{"compound": "MgO (magnesium oxide)", "system": "magnesium-site copper, charge +1, spin 1, about Oh symmetry", "method": "r2SCAN on HSE06 geometries", "N↑ − N↓ summed over all Cu atoms [electrons]": 0.97, "N↑ − N↓ summed over all Mg atoms [electrons]": 0.01, "N↑ − N↓ summed over all O atoms [electrons]": 1.02}
{"compound": "ZnO (zinc oxide)", "system": "complex of zinc-site copper and zinc-site magnesium, net charge +1, spin quantum number 1, approx. C1 local symmetry", "method": "r2SCAN on HSE06 geometries", "N↑ − N↓ summed over all Cu atoms [electrons]": 0.90, "N↑ − N↓ summed over all Mg atoms [electrons]": 0.00, "N↑ − N↓ summed over all O atoms [electrons]": 1.00, "N↑ − N↓ summed over all Zn atoms [electrons]": 0.10}
{"compound": "monoclinic HfO2", "system": "complex of oxygen-site sulfur and a copper interstitial defect, 0 charge state, spin-1/2, at the O site with 3 Hf neighbors at an average distance of 2.08 Å, near-C1 symmetry", "method": "PBEsol on HSE06 geometries", "remark": "this charge is never the stable one", "N↑ − N↓ summed over all Cu atoms [electrons]": 0.26, "N↑ − N↓ summed over all Hf atoms [electrons]": 0.35, "N↑ − N↓ summed over all O atoms [electrons]": 0.38, "N↑ − N↓ summed over all S atoms [electrons]": 0.01}
{"compound": "GaP (gallium phosphide)", "system": "gallium-site copper, q = -1, S = 1/2, approximately C1 symmetry", "method": "HSE06 hybrid DFT", "N↑ − N↓ summed over all Cu atoms [electrons]": 0.31, "N↑ − N↓ summed over all Ga atoms [electrons]": 0.09, "N↑ − N↓ summed over all P atoms [electrons]": 0.60}